Relaxed structures from a DFT study of one impact of a neutral 15 eV Ar atom on a rearranged form of amorphous Al2O3 with F; incident along the normal, aimed at a point 0.1 Å from the highest atom, on a line that passes 0.07 Å from F 1.3 Å above the top and 0.98 Å from Al at the top

They can include metastable forms, forms that only their symmetry keeps from distorting, and reference structures, such as a clean host or a free molecule. Many lattices were held, and may come from another functional. Learned potentials proposed many of the starting structures, and made any amorphous part.

A slab after an impact (72 Al, 16 F, 12 H and 106 O atoms), relaxed in r2SCAN with the first 60 atoms held:
206
Lattice="10.2898 10.699 0 -10.437 10.699 0 0 0 25.4" pbc="T T F"
H 0.559 4.656 2
H 0.485 15.355 2
H -0.83 11.412 2.198
H 9.533 11.412 2.198
H -4.731 10.403 2.731
H 5.632 10.403 2.731
O 0.467 5.129 2.829
O -0.616 10.666 2.761
O 9.748 10.666 2.761
O 0.393 15.828 2.829
H -1.147 6.821 3.071
H -1.221 17.52 3.071
O -5.282 10.394 3.52
O 5.081 10.394 3.52
H -4.587 14.024 3.611
H 5.776 14.024 3.611
O -1.696 6.339 3.703
H -9.363 10.731 3.696
H 1 10.731 3.696
O -1.77 17.038 3.703
O -0.469 2.857 3.856
O -3.055 9.059 3.923
O 7.309 9.059 3.923
O -0.542 13.556 3.856
O -3.043 11.811 4.008
O 7.321 11.811 4.008
O -5.227 13.43 4.013
O 5.137 13.43 4.013
O 2.407 3.369 4.13
Al -0.915 4.684 4.081
Al 1.776 5.05 4.104
O 2.843 6.349 4.106
Al -1.723 10.293 4.097
Al 8.641 10.293 4.097
O 2.334 14.068 4.13
Al -0.988 15.383 4.081
Al 1.702 15.749 4.104
O 2.77 17.048 4.106
O -8.729 11.228 4.281
O 1.634 11.228 4.281
Al 1.059 2.227 4.485
Al 0.985 12.926 4.485
O -2.481 4.029 4.639
Al -4.743 11.76 4.626
Al 5.621 11.76 4.626
O -2.555 14.728 4.639
O -0.754 8.793 4.656
O -0.828 19.492 4.656
Al -1.891 2.212 4.85
Al -4.665 9.097 4.78
Al 5.698 9.097 4.78
Al -1.964 12.911 4.85
Al -2.292 7.673 4.858
Al -2.366 18.371 4.858
O -6.587 9.044 5.201
O 3.776 9.044 5.201
O 0.419 4.942 5.326
Al -6.573 13.875 5.336
Al 3.79 13.875 5.336
O 0.345 15.641 5.326
Al -7.214 7.393 5.425
Al 3.144 7.396 5.424
O -1.021 11.423 5.441
O 9.354 11.425 5.417
Al -7.423 10.638 5.483
Al 2.939 10.635 5.47
O -6.416 12.068 5.485
O 3.951 12.066 5.483
O -3.997 7.597 5.633
O 6.391 7.596 5.635
O -4.448 10.427 5.981
O 5.935 10.429 5.987
Al -3.479 4.108 6.138
Al -0.107 18.993 6.133
O 0.884 2.325 6.236
Al -0.046 8.307 6.154
O 0.79 13.023 6.234
O -5.283 14.83 6.22
Al -3.538 14.795 6.163
O 5.065 14.846 6.21
O 1.604 7.657 6.341
O 1.536 18.357 6.35
O -1.305 7.11 6.419
O -1.36 17.802 6.423
O 2.736 4.17 6.481
O 7.626 13.255 6.542
O 2.657 14.833 6.528
O -2.707 13.255 6.59
Al 0.991 4.024 6.735
O -6.254 6.679 6.709
O 4.148 6.686 6.679
Al 0.908 14.701 6.75
Al 0.272 0.641 6.756
Al 0.207 11.351 6.812
O 1.977 10.648 6.947
O -8.383 10.67 6.978
O -3.115 5.517 7.116
O -0.39 9.635 7.234
O -3.174 16.205 7.151
O -0.469 20.328 7.202
Al -4.495 6.868 7.293
Al 5.882 6.896 7.291
Al 3.97 5.003 7.512
Al 3.904 15.659 7.549
Al -1.48 5.906 7.676
Al -4.443 10.136 7.718
Al 5.967 10.213 7.74
Al -1.549 16.615 7.688
O -0.218 4.608 7.909
Al -2.194 12.303 7.997
Al 8.152 12.502 8.047
O -0.302 15.305 7.955
Al 1.95 7.298 8.055
Al 1.915 17.981 8.054
O -0.434 1.362 8.235
O -4.079 8.404 8.293
O 6.343 8.449 8.282
O -0.494 12.031 8.305
O -3.155 10.989 8.437
F -6.276 13.951 8.371
F 4.214 13.964 8.441
O 2.472 5.682 8.523
O 7.203 11.168 8.466
O 2.385 16.363 8.566
O -5.18 5.758 8.679
O 5.189 5.762 8.669
O 0.298 7.534 8.728
Al -7.789 10.434 8.707
Al 2.594 10.455 8.662
O -5.906 10.621 8.672
O 4.485 10.61 8.688
O 0.262 18.227 8.762
O -7.583 8.577 8.918
O 2.794 8.572 8.897
Al -0.327 9.245 8.915
Al -0.405 19.899 8.864
F -2.081 3.208 9.084
O 2.327 12.175 9.297
F -2.532 13.507 9.294
O -1.683 5.915 9.487
O -8.117 12.134 9.459
O -1.698 16.681 9.501
O -9.492 10.216 9.565
O 0.951 10.183 9.605
Al -0.576 4.394 9.75
Al 0.481 1.228 9.784
Al -6.896 13.305 9.843
Al -0.456 15.286 9.806
Al 3.521 13.287 9.894
Al -3.329 8.477 9.962
Al 7.04 8.505 9.962
O -1.602 19.341 10.042
F 0.527 3.035 10.07
O -1.539 8.61 10.051
Al 0.609 11.863 10.127
F 0.303 13.741 10.053
Al 2.36 5.427 10.295
Al 2.351 16.152 10.341
Al -5.247 5.819 10.433
Al 5.089 5.871 10.417
Al -0.356 7.075 10.417
Al -5.467 10.733 10.437
O 0.641 5.552 10.514
Al 4.893 10.722 10.462
Al -0.399 17.878 10.492
O 3.383 4.105 10.685
O -3.845 6.964 10.733
O 6.516 6.991 10.717
Al -7.483 8.369 10.697
Al 2.859 8.365 10.679
O -5.591 12.501 10.716
O 3.364 14.83 10.687
O 0.649 16.362 10.661
O -3.876 9.978 10.841
O 6.527 10.027 10.777
O 4.841 12.486 10.789
O -0.933 1.164 10.939
O 3.524 6.704 10.879
O -1.194 11.681 10.871
O 3.487 17.431 10.901
Al -1.951 13.242 10.982
Al -2.749 16.318 11.033
Al -2.664 5.572 11.062
O -6.728 9.81 11.144
O -4.187 4.562 11.237
F 1.167 7.982 11.212
O 3.702 9.734 11.189
O -1.605 14.906 11.192
O -4.288 15.29 11.229
O -1.532 4.169 11.297
F 1.095 18.792 11.261
Al 7.873 10.965 11.533
Al -2.585 10.899 11.715
F 1.277 12.083 11.679
Al -4.752 13.631 11.848
F -1.428 6.703 11.851
O -3.278 12.612 11.914
Al 5.775 13.586 11.881
F -1.515 17.419 11.87
Al -1.383 2.59 12.007
O 7.252 12.59 12.082
F 8.404 9.954 12.726
F -2.225 10.091 13.101
F -0.409 2.577 13.332
F -5.483 13.757 13.314
F 5.012 13.815 13.326
